DFT results

At the HSE06 level, an added B atom (bonded to 2 O at 1.36 Å and 1 Si at 2.07 Å; 1.0 Å into the amorphous SiO2 from the interface) at a Si dangling bond (backed by two O and one Si) with B in place of the Si (charge 0; 1.0 Å into the amorphous SiO2 from the interface) in a stack of SiO2 on Si(110) (remark: one small model of the interface) shows an IAO-derived net atomic charge q(B) in the ground state of 0.42 e.